Calculated properties

monoclinic HfO2 (P21/c), Au on Hf's site, charge -3, Au relaxed off the site, like an interstitial beside a vacancy, no free-carrier scattering, averaged over directions by r2SCAN + T-matrix and Boltzmann transport (remark: this method missed its lab check on dopants that give free carriers; the defect's scattering is probably a little low; the host's anharmonic force constants fit less well than usual) → lattice thermal conductivity (LTC) with 1 × 10^17 defects/cm^3 at T = 300 K 13.0 W m-1 K-1, 300 K lattice thermal conductivity at a defect density of 1E18 cm-3 12.9 W m-1 K-1, lattice thermal conductivity at 300 K for a defect concentration of 1 × 10¹⁹ cm⁻³ 11.9 W m-1 K-1, phononic thermal conductivity at 300 K with 1 × 10²⁰ defects per cubic centimeter 8.12 W m-1 K-1, lattice thermal conductivity at 300 K for a defect concentration of 1 × 10²¹ cm⁻³ 3.64 W m-1 K-1
O_i defect in amorphous In-Ga-Zn oxide, cation ratio In:Ga:Zn = 1:3:6, mean over sites, Fermi level at the conduction band minimum, against ½O2 by HSE06 (relaxed in HSE06) (remark: a learned potential made the glass; not checked against measurements, and a related check on crystals missed) → E^f (q = -1) 0.12 eV
one CO molecule on suspended monolayer h-BN containing an 16-atom pore of four rings fused as in pyrene, edged by 10 atoms each terminated with one H, the relaxed defect's two sides differ, and one is called the upper, at the transition state for passing through by r2SCAN+rVV10 → height of its centre of mass above the sheet's mid-plane 0.31 Å, lateral offset d∥ of the centre of mass relative to the defect centre 0.79 Å, acute angle between the line from the molecule's O to its C and the sheet's normal 33 degrees, sum of the net atomic Bader charges in the molecule 0.00 e, closest O(molecule)···H(sheet) contact 2.55 Å, closest C(molecule)···H(sheet) contact 2.78 Å
the gas-phase protolysis Ta(NH2)2Br3 + NH3 → Ta(NH2)3Br2 + HBr by PW6B95-D3(BJ)//ωB97X-D3(BJ) (remark: the same calculation in ωB97M-V missed its lab check on activation energies; the saddle lies below the separated products) → enthalpy of activation at 298 K (singlet pathway, from separated reactants) 32.7 kJ mol⁻¹
monoclinic gallium(III) oxide, substitutional calcium on the gallium site neighboring substitutional germanium on the gallium site, charge 0, on the Ga site with 6 O at 1.94 to 2.07 Å and the Ga site with 4 O at 1.84 to 1.87 Å, atom: O with 1 Ge at 1.73 Å, 1 Ga at 1.84 Å and 1 Ca at 2.21 Å, 1.7 Å from the defect by r2SCAN → ground-state q_Bader(O) -1.32 e, Δq_Bader(O) relative to the pristine bulk -0.02 e
m-HfO2(001) between two Ti3AlC(001) contacts, added Y atom (bonded to 6 O at 2.16 to 2.46 Å and 1 Al at 3.41 Å; 2.9 Å into the monoclinic HfO2(001) from the electrode's outer plane) at Y on Hf's site (2.9 Å into the monoclinic HfO2(001) from the electrode's outer plane) in a stack by r2SCAN (remark: one small model of the interface; the stack's own moments are left out) → net atomic charge of Y from Bader analysis of the ground state 2.18 e, core-hole-induced increase in on-site electron occupation for bands within about 1 eV of EF 0.50
GaN(10-10), with one F on each top Ga and one H on each top N, Cl atom (in Cl4Hf; bonded to Hf, and to Ga of the surface; accepting an H bond from N) of reacted HfCl4 (turned into Cl4FHf (with F from the slab, on F and Ga)), coverage 1.01 per nm² by r2SCAN ΔSCF on r2SCAN+rVV10 geometries (remark: not checked against measurements; other products may be lower) → chemical shift ΔEb of the chlorine 2p3/2 binding energy relative to chlorine bonded to hafnium in HfCl4 vapour -0.77 eV, ΔBE_initial(Cl 2p3/2) vs. Cl bonded to Hf in HfCl4(g) 0.67 eV, Cl 2p3/2 BE shift due to final-state effects, referenced to Cl bound to Hf in HfCl4 vapor -1.44 eV
N vacancy near the interface of Al0.25Ga0.75N strained in-plane to the GaN(0001) lattice, 1.6 Å into the GaN from interface 1, the Ga face, (0001), of GaN against Al0.25Ga0.75N, total charge +1, reaction: the N vacancy + H2 → 2 H on its cations by HSE06 + transition-state theory with a kT/h prefactor (remark: one path at one site in one model; not checked against measurements) → log10(k_rev/s⁻¹) with zero-point energy correction at 125 °C -11.7, log10(k_rev/s⁻¹) with zero-point energy correction at 400 °C -1.4
NiCp(NO) adsorbed on Ni-terminated δ-Ni2Si(100) (axes b < a < c) precovered with 15.3 Si per nm², 1.05 nm² cell by r2SCAN+rVV10//rev-vdW-DF2 (remark: the same calculation in rev-vdW-DF2 missed its lab check on clean surfaces; an adsorbate's ring lies on the surface, and has nearly left its metal; it binds differently on the clean surface) → adsorption energy relative to that on the clean surface (positive = destabilized) 0.44 eV
Cl* + NH3* → HCl* + NH2* on Al-terminated Ni2Al3(10-11) by harmonic transition-state theory on r2SCAN+rVV10//rev-vdW-DF2 (remark: the same calculation in rev-vdW-DF2 missed its lab check on barriers) → log₁₀(k_−1/s⁻¹), reverse step, per site with θ = 1 for each reacting adsorbate, T = 300 °C 8.9
Ge dangling bond with two Ge and one O back bonds near the Ge(001)/SiO2 interface, 0.6 Å into the Ge from interface 1, total charge 0, reaction: Ge• + HCl → Ge-Cl + H by r2SCAN+rVV10 (remark: one path at one site in one model; the released atom ends up bonded, not free; an end point may not be fully relaxed; may include a change elsewhere in the stack; not checked against measurements) → relative energy of the final state (zero: separated neutral dangling bond and HCl gas molecule) 0.75 eV
amorphous Ga-Zn oxide (Ga:Zn = 5:1), O atom (bonded to 3 Ga; 3.65 Å from the defect) at interstitial H (charge -1; as H on metal; nearest metals Ga at 1.6 Å, Zn at 1.9 Å, Ga at 3.0 Å, Ga at 3.2 Å and Ga at 3.2 Å) by LAK on r2SCAN geometries (remark: such values missed their lab check; a learned potential made the glass; usually not the lowest form at this charge) → NQCC C_Q for ¹⁷O 5.50 MHz
a-InGaZnO (In:Ga:Zn = 5:1:3), O atom (of a hydroxyl; neighbours Zn at 2.02 Å (which has 5 O), In at 2.17 Å (5 O), In at 2.54 Å (6 O); H at 1.007 Å; 1.01 Å from the defect) at interstitial H (charge -1; as a hydroxyl; nearest metals Zn at 2.3 Å, In at 2.6 Å, Ga at 2.8 Å, In at 2.9 Å and Zn at 3.0 Å) by r2SCAN (remark: not checked against measurements; a learned potential made the glass; it may ionize in a larger cell; metals trap two of the electrons, and in HSE06 such forms are almost never as stable as charge +1; without the cell's charged background, about 0.2 eV higher per unit of positive charge; with the core hole its sign may differ) → initial-state O 1s core-level binding energy shift relative to the O average in the defect-free film 0.46 eV, change in the atom's initial-state O 1s binding energy on introducing the defect 0.49 eV
InN (P63mc) with C on 2.78% of the In sites (8.9×10²⁰ cm⁻³), periodic array of neutral dopants, at the undoped r2SCAN lattice, site symmetry m, no spin-orbit coupling by r2SCAN (remark: not checked against measurements) → Fermi energy measured from the bottom of the conduction band in the dopant-free host with as many added electrons and a uniform neutralizing background 1.585 eV
bare hexagonal La2O3(0001), band of the symmetric Mo-O stretch of O bonded to La and Mo (one mode per cell) at the reacting site after the step MoO2Cl2 → MoO2Cl* + Cl*, 1.2 nm² cell by PBEsol (remark: such values missed their lab check in r2SCAN+rVV10; the product may have lower forms) → harm. freq. 853 cm^-1
Rh(111)/Ru(0001) (coherent interface, interfacial solute: Ti), substituting for Rh 1.1 Å from the interface plane, one solute atom per 0.75 nm², matched at 1:1 surface cells, rotated by 0°, Ru strained by -0.6% and -0.6% by r2SCAN (remark: not checked against measurements; an idealized interface, with no sites tried inside the Ru) → E_seg vs. substitutional solute in bulk Rh (E_seg < 0: segregation favored) 0.49 eV
3C-silicon carbide, substitutional iron on the silicon site, net spin 2 μB at charge +2 and 1 μB at charge +1 by HSE06 (remark: the spin is unsure) → configuration coordinate displacement ΔQ for the +2/+1 transition 0.46 amu^½ Å, maximum atomic displacement between charge states +2 and +1 0.03 Å
(Mg, Sb) co-doped rutile TiO2 with 1 Mg and 2 Sb on Ti sites in 16 formula units, lowest arrangement found, stress-free, space group P1 by PBEsol (remark: not checked against measurements; the rutile cell can't hold a distortion that may lower it) → lowest optical phonon frequency ω(Γ) for the 48-atom cell with no LO-TO correction 46 cm^-1, highest optical phonon frequency at q = 0 (48-atom cell, no non-analytical correction) 812 cm^-1
amorphous In-Ga oxide (In:Ga = 3:1), O atom (bonded to 3 In; 3.45 Å from the defect) at interstitial H (charge -1; as a hydroxyl; nearest metals Ga at 2.3 Å, Ga at 2.4 Å, In at 2.8 Å, In at 3.0 Å and In at 3.1 Å) by r2SCAN (remark: such values missed their lab check; a learned potential made the glass; it may ionize in a larger cell; metals trap two of the electrons, and in HSE06 such forms are almost never as stable as charge +1) → NQCC C_Q for ¹⁷O 5.05 MHz, EFG asymmetry parameter η 0.34
P on Si's site with added H near the interface of pseudomorphic Si0.5Ge0.5 on Si(001), 3.4 Å into the Si from interface 1 by HISS (remark: one site in one model; not checked against measurements) → energy gain on capture of a free H atom (positive if bound) without change of the charge state +1 0.58 eV
reaction Rh(C2H4)2(acac)* → Rh(CH3C(O)CHC(CH2)O)(C2H4)2* + H* on Rh(111) precovered with 6.4 CH3 per nm², 1.57 nm² cell, acac: acetylacetonate by r2SCAN+rVV10//rev-vdW-DF2 (remark: the same calculation in rev-vdW-DF2 missed its lab check on clean surfaces' barriers; the barrier may be too high, as the path starts above the reactants' lowest state; the slab's lower magnetic state isn't used; it binds differently on the clean surface) → coverage-induced shift of the transition-state energy from its clean-surface value, both relative to the gas phase 2.40 eV
gas-phase dissociative electron attachment e⁻ + V(tBu)Cl3 → V(tBu)Cl2 + Cl⁻ by r2SCAN-D4//ωB97X-D3(BJ) (remark: not checked against measurements) → thermochemical threshold Eth(0 K) 0.20 eV
amorphous In2O3, O atom (bonded to 3 In; 3.34 Å from the defect) at interstitial H (charge -1; as a hydroxyl; nearest metals In at 2.4 Å, In at 2.6 Å, In at 2.6 Å, In at 2.9 Å and In at 2.9 Å) by r2SCAN (remark: such values missed their lab check; a learned potential made the glass; it may ionize in a larger cell; metals trap two of the electrons, and in HSE06 such forms are almost never as stable as charge +1; includes a lasting rearrangement of the glass) → NQCC C_Q for ¹⁷O 4.19 MHz, EFG asymmetry parameter η 0.52
(CH3)2NNH2* dissociation into N(CH3)2* and NH2* on O-precovered Ru(0001) (9.8 O/nm²), 1.02 nm² cell by RPBE//rev-vdW-DF2 → ETS − EIS, with the adsorbed reactant as initial state 0.74 eV, coverage-induced shift of the transition-state energy from its clean-surface value, both relative to the gas phase 0.43 eV
aqueous conversion of [Te(PO4)(OH)5]²⁻ (octahedral, singlet, ligand bound by 1 phosphoryl O) to [TeO(HPO4)(OH)4]²⁻ (octahedral, singlet, ligand bound by 1 phosphoryl O, protonated at phosphoryl O), balanced by liquid water; ligand, in any protonation state: phosphate by ωB97M-V/SMD//B3LYP-D4 with no outer waters (remark: not checked against measurements) → standard free energy change ΔG° at 25 °C -7.4 kJ mol⁻¹
ordered Hf0.5Zr0.5O2 (Pc, #7), substitutional gallium on the hafnium site neighboring an oxygen vacancy, polar orthorhombic phase, Hf and Zr in alternate (001) planes, charge -3, on the O site with 2 Hf at 2.04 to 2.14 Å and 1 Zr at 2.17 Å by r2SCAN (remark: such values missed their lab check, which had only other elements; the frozen core may make Hf's shifts 10 to 20% too large) → Hf 4f binding energy shift relative to defect-free bulk in the initial-state approximation (single atom 2.8 Å from the defect centre) -0.64 eV, Hf 4f binding energy shift relative to defect-free bulk in the initial-state approximation (single atom 4.0 Å from the defect centre) -0.63 eV
a-InGaO (In:Ga = 1:1), O atom (neighbours Ga at 1.84 Å (which has 4 O), In at 2.09 Å (4 O), In at 2.15 Å (6 O); 3.58 Å from the defect) at an O vacancy holding one H (charge -1; as H on metal; the missing O was bonded to 4 In; nearest metals In at 2.0 Å, In at 2.1 Å, In at 2.3 Å, In at 2.4 Å and In at 3.8 Å) by r2SCAN ΔSCF (remark: not checked against measurements; a learned potential made the glass; it may ionize in a larger cell; metals trap two of the electrons, and in HSE06 such forms are almost never as stable as charge +1; without the cell's charged background, about 0.2 eV higher per unit of positive charge) → ΔBE(O 1s) relative to the O mean in the defect-free film 0.07 eV
Hf(CH3)2Cp adsorbed on Hf/N-terminated HfN(100) by r2SCAN+rVV10//rev-vdW-DF2 (remark: the same calculation in rev-vdW-DF2 missed its lab check) → energy of formation from Hf(s), CH4(g) and H2(g) 4.37 eV
ZnO (P63mc) with V on 2.78% of the Zn sites (1.2×10²¹ cm⁻³), periodic array of neutral dopants, at the undoped r2SCAN lattice, no spin-orbit coupling by TASK on r2SCAN geometries (remark: not checked against measurements) → calculated V d in-gap level position (majority spin, mean) relative to the valence band maximum 1.60 eV, calculated lower edge of the majority-spin in-gap V d band relative to the VBM 1.59 eV, calculated top of the majority-spin V d level in the gap above the valence band edge 1.62 eV, occupancy of the majority-spin in-gap V d level 100 %, V-projected weight of the spin-majority V d gap state 81 %
alpha-quartz GeO2 (P3121), F on O's site next to interstitial H, charge 0 by r2SCAN → atoms-in-molecules (AIM) charge of one oxygen atom 3.3 Å from the defect's center -1.26 e, average Bader charge of 2 O atoms 3.4 Å from the defect center -1.25 e, atoms-in-molecules (AIM) charge of one germanium atom 3.4 Å from the defect's center 2.52 e, atoms-in-molecules (AIM) charge of one oxygen atom 3.6 Å from the defect's center -1.25 e, atoms-in-molecules (AIM) charge of one germanium atom 3.9 Å from the defect's center 2.50 e, atoms-in-molecules (AIM) charge of one oxygen atom 3.9 Å from the defect's center -1.26 e
the reaction CoCp2* → Co(cyclo[CCHCHCHCH])(Cp)* + H* on Co(0001) by harmonic transition-state theory on optB88-vdW//rev-vdW-DF2 (remark: the same calculation in rev-vdW-DF2 missed its lab check on barriers; an adsorbate's ring lies on the surface, and has nearly left its metal; it probably has a faster way to split) → log₁₀(k_−1/s⁻¹), reverse step, per site with θ = 1 for each reacting adsorbate, T = 300 °C -3.1
bare Ge(100), with buckled dimers (p(2×2)), band of the antisymmetric N-C stretch of CH3 bonded to N (one mode per cell) at the reacting site after the step SiMe3(NMe2) → SiMe3* + NMe2*, 1.3 nm² cell by r2SCAN+rVV10 (remark: the product may have lower forms) → ⟨d⟩ of the stretching bonds 1.452 Å, Cartesian interatomic force constant along the bond 20.2 eV/Å²